First-principles data

InYGa [P-62m, hexagonal]; hybrid DFT (HSE06); theoretical Eg 0.00 eV
Pb2Bi2S5 [P3m1], P3m1 order with 21% unlike pairs; r²SCAN+rVV10 (remark: doubtful: it includes the strain energy of another functional's geometry); formation energy from the elements -0.50 eV per atom
RuSi2 [P4/mmm, tetragonal]; HSEsol; D(E) averaged from about 0.2 eV below to about 0.2 eV above EF 0.179 states/eV per atom; mean Fermi velocity ⟨vF⟩ 5.023 10⁵ m/s
K8NaLi3As4 [Imm2]; DFT (r2SCAN); density ρ 2.271 g/cm³; average nearest-neighbor distance 3.133 angstrom; cell parameter a 5.077 angstrom; length of lattice vector b 21.57 angstrom; lattice parameter c 8.765 angstrom; average distance from the As site to its first coordination shell 3.139 angstrom